Computed values

PBE0-D3(BJ)//ωB97X-D3(BJ) predicts that the gas-phase dissociative ionization e⁻ + C6F12O → (CF3)2CFCO + C2F5⁺ + 2 e⁻ (parent molecule: perfluoro(2-methyl-3-pentanone)) has a 0 K thermochemical limit for the reaction of 12.38 eV.